Calculated properties

r²SCAN+rVV10 shifted to the HSE06 gap run on CsLaGe2Br8 (P-1) finished: refractive index at 589 nm (at 43° from a) = 1.94, refractive index at 589 nm (at 9° from c) = 2.04, refractive index at 589 nm (at 42° from b) = 2.14
r²SCAN+rVV10 run on C26H36N2O4 (P-1) finished: electrons per atom (filled shells, N 2p) = 3.5, band centre from the valence band top (filled shells, N 2p) = -4.14 eV
r2SCAN run on La2Pd4ZnSn3 intermetallic (P-4m2) finished: states at Fermi level with spin-orbit coupling = 0.58 per eV per atom
r2SCAN run on Li2TbSbSe4 (P2/m) (remark: 4f levels left out) finished: energy above hull = 12 meV/atom, density = 5.43 g/cm³, formation energy with spin-orbit coupling = -1.321 eV/atom
r2SCAN run on ZrPt5Ga intermetallic (P4/mmm) finished: mean interband ε2 from 800 to 2500 nm = 12
r2SCAN run on Zr2NbIr9 intermetallic (P4/mmm) finished: plasma frequency = 5.50 eV, rms Fermi velocity = 5.93 ×10⁵ m/s, resistivity times mean free path = 10.4 ×10⁻¹⁶ Ω m², lowest plasma frequency = 5.24 eV, highest plasma frequency = 5.62 eV, resistivity times mean free path along best axis = 9.85 ×10⁻¹⁶ Ω m²
r2SCAN run on BaRhAg2In4 intermetallic (R-3m) finished: states at the Fermi level per eV per atom of its element (Ba 5d) = 0.34, states at the Fermi level per eV per atom of its element (Rh 4d) = 0.51, states at the Fermi level per eV per atom of its element (Ag 4d) = 0.053, states at the Fermi level per eV per atom of its element (In 5s) = 0.047, states at the Fermi level per eV per atom of its element (In 5p) = 0.36
r2SCAN run on CaIrIn2Ga2 intermetallic (Pmma) finished: resistivity times mean free path along worst axis = 43.8 ×10⁻¹⁶ Ω m²
r²SCAN shifted to the HSE06 gap run on double perovskite Sr2TbRuO6 (remark: 4f levels left out) finished: calculated onset above band gap = 0.52 eV, onset of direct absorption at 10 per μm = 3.08 eV, direct absorption at 589 nm = 0.00 per μm, efficiency of an ideal solar cell 0.5 μm thick by direct absorption = 5.6 %
r2SCAN run on scandium telluride (Sc3Te) (P4/mmm) finished: electrons per atom (filled shells, Sc 3d) = 1.9, band centre from the Fermi level (filled shells, Sc 3d) = -1.17 eV, electrons per atom (filled shells, Te 5s) = 1.7, band centre from the Fermi level (filled shells, Te 5s) = -12.68 eV, electrons per atom (filled shells, Te 5p) = 4.6, band centre from the Fermi level (filled shells, Te 5p) = -4.46 eV
r2SCAN run on Mn3GeC (Pm-3m) finished: absorption of a small sphere in water (400 to 700 nm) = 15 μm²/μm³, absorption of a small sphere in water (700 to 1350 nm) = 4.9 μm²/μm³
r2SCAN run on Mg2Ni3Ga4 intermetallic (Fmmm) finished: mean Bader charge (Mg) = 1.59 e, mean Bader charge (Ni) = -0.70 e, mean Bader charge (Ga) = -0.27 e
r2SCAN run on Sc2Ir5ZnSi2 (P4/mbm) finished: formation energy = -0.90 eV/atom
r²SCAN+rVV10 run on Cs2Tm2HfTe6 (C2/m) finished: nearest neighbours (Hf–Te) = 2.91 Å, nearest neighbours (Tm–Te) = 3.03 Å, nearest neighbours (Cs–Te) = 3.75 Å
r²SCAN+rVV10 run on cesium palladium sulfide (CsPd2S3) (R-3m) finished: hole mass (in the ab plane) = 2.3 m_e, hole mass (along c) = 12 m_e
r²SCAN+rVV10 run on lithium thallium iodide (LiTl4I5) (R-3m) finished: energy above hull = 34 meV/atom, cohesive energy = 2.65 eV/atom, density = 6.26 g/cm³, formation energy with spin-orbit coupling = -0.749 eV/atom